AlSc4YN6 (space group Cm), neutral missing N atom (next to 2 Al and 4 Sc), 24-atom supercell
functional: DFT-LDA
computed energy of the lowest unoccupied state relative to the highest occupied state: 0.000 eV

Sc2PtSn (space group P21/m), neutral Sc vacancy (next to 4 Pt, 5 Sc and 3 Sn), 32-atom cell, from the pure elements
functional: DFT (PBEsol)
formation energy E_f: 2.64 eV

GaHf2N(11-20) (space group R3m), 7.9 Å thick
functional: HSE06 hybrid DFT
electronic density of states near the Fermi level (within about 0.2 eV): 0.432 states/eV per atom

GaInSe3 (space group Cc), neutral missing Se atom (next to 1 Ga and 1 In), 30-atom simulation cell, with respect to the elemental phases
functional: r²SCAN+D4
formation energy E_f: 1.48 eV

Cd2Zn2Ca3 (space group Immm)
functional: DFT (PBEsol)
bulk modulus B: 37 GPa

NaAlSi (space group P4/nmm)
functional: WC
electronic density of states near the Fermi level (within about 0.2 eV): 0.141 states/eV per atom

CrLa2O6(001) (space group C2/c), 12.0 Å thick
functional: SevenNet-l3i5 (machine-learned potential)
surface energy σ: 0.58 J/m²

InZnAg5 (space group P4/mmm), Mg substituting for In, on 1 of 4 sublattice sites
functional: BEEF-vdW
remark: doubtful: it includes the strain energy of another functional's geometry
substitution energy E_sub: -0.47 eV

ordered Sn0.5Ge1.5C (space group P3m1)
functional: DFT (PBEsol)
single-crystal elastic constant C33: 233.5 GPa
single-crystal elastic constant C44: 52.09 GPa
Poisson's ratio ν_H in the Hill approximation: 0.262
Vickers hardness (empirical model): 8.494 GPa
longitudinal sound velocity v_l (polycrystalline): 5.426 km/s
transverse sound velocity v_t of the polycrystalline aggregate: 3.081 km/s

ordered AlAs0.8Sb0.2 (space group Imm2)
functional: GFN1-xTB (tight binding)
volume per atom: 22.3 Å^3/atom

NbHg2F6(10-10) (space group P-31m), 8.7 Å thick
functional: HSE06 hybrid DFT
work function φ: 6.44 eV

Ga2Zn3Se6 (space group R3), neutral missing Ga atom (site 2 of 2), 44-atom simulation cell, with respect to the elemental phases
functional: DFT-LDA
remark: doubtful: it includes the strain energy of another functional's geometry
formation energy E_f: 4.43 eV